{"compound": "CuIrCa₂N", "space_group": "P4/mmm, tetragonal", "method": "r2SCAN meta-GGA", "ε′(633 nm)": -4.8, "Im(ε) at 633 nm": 12}
{"compound": "lithium magnesium orthosilicate (Li₂MgSiO₄)", "space_group": "P2₁/c, monoclinic", "method": "r2SCAN meta-GGA", "minimum silicon–oxygen bond distance d_min [Å]": 1.63, "minimum lithium–oxygen bond distance d_min [Å]": 1.92, "minimum magnesium–oxygen bond distance d_min [Å]": 1.94}
{"compound": "InPd₃Ba₂", "space_group": "R3̄m, rhombohedral", "method": "r2SCAN meta-GGA", "Im ε_inter at ħω = 3 eV": 9.5, "Im ε_inter at ħω = 5 eV": 6.3}
{"compound": "Ba₅As", "space_group": "C2/m, monoclinic", "method": "r2SCAN meta-GGA", "computed band gap [eV]": 0.00}
{"compound": "MoSc₅N₆", "space_group": "C2/m, monoclinic", "method": "r2SCAN meta-GGA", "ρλ figure of merit along the worst transport axis [×10⁻¹⁶ Ω m²]": 140}
{"compound": "Co3Ge2", "space_group": "Cmcm", "method": "r2SCAN meta-GGA", "N(EF) [per eV per atom]": 0.48}
{"compound": "PtRb₂H₆", "space_group": "Fm3̄m, cubic", "method": "r2SCAN meta-GGA", "minimum platinum–hydrogen bond distance d_min [Å]": 1.64, "minimum rubidium–hydrogen bond distance d_min [Å]": 3.05}
{"compound": "SnLiK₂F₆", "space_group": "R3̄m, rhombohedral", "method": "r2SCAN shifted to the HSE06 gap", "RI (long-wavelength limit)": 1.49, "high-frequency dielectric constant": 2.23, "589 nm refractive index": 1.52, "birefringence Δn at long wavelengths": 0.004, "Δn at 589 nm": 0.000, "Abbe coefficient": 29}
{"compound": "Mn₅Cr₃", "space_group": "Cmmm, orthorhombic", "method": "r2SCAN meta-GGA", "C_abs/V of a small sphere in water (400–700 nm) [μm²/μm³]": 13, "C_abs/V of a small sphere in water (700–1350 nm) [μm²/μm³]": 12}
{"compound": "C₈H₅NO", "space_group": "P2₁/c, monoclinic", "method": "r2SCAN+rVV10 shifted to the HSE06 gap", "RI (long-wavelength limit)": 1.85, "high-frequency dielectric constant": 3.42, "589 nm refractive index": 1.91, "birefringence Δn at long wavelengths": 0.591, "Δn at 589 nm": 0.666, "Abbe coefficient": 17}
{"compound": "IrRhCo", "space_group": "Imm2, orthorhombic", "method": "r2SCAN meta-GGA", "CIE L*": 88, "CIELAB a* (+ red, − green)": 0.00, "b* (CIELAB color)": 0.00, "C*ab": 0.00}
{"compound": "In₂AuBa₆N", "space_group": "P2₁/c, monoclinic", "method": "r2SCAN meta-GGA", "Ba 5d contribution to N(EF) in states per eV per Ba atom": 0.34, "Au 5d contribution to N(EF) in states per eV per Au atom": 0.015, "In 5s contribution to N(EF) in states per eV per In atom": 0.015, "In 5p contribution to N(EF) in states per eV per In atom": 0.85, "N 2p contribution to N(EF) in states per eV per N atom": 0.058}
{"compound": "Pd₉La₂Ca", "space_group": "P4/mmm, tetragonal", "method": "r2SCAN meta-GGA", "average volume per atom [Å3/atom]": 18.1}
{"compound": "LaWN3", "space_group": "Pmc21", "method": "r2SCAN meta-GGA", "electron band mass [mₑ]": 0.39}
{"compound": "C4H10N4Na2O7", "space_group": "P-1", "method": "HSE06 hybrid DFT", "computed band gap [eV]": 4.35}
{"compound": "Au₄PtPd₃", "space_group": "I4/mmm, tetragonal", "method": "r2SCAN meta-GGA", "ρλ figure of merit along the worst transport axis [×10⁻¹⁶ Ω m²]": 11.8}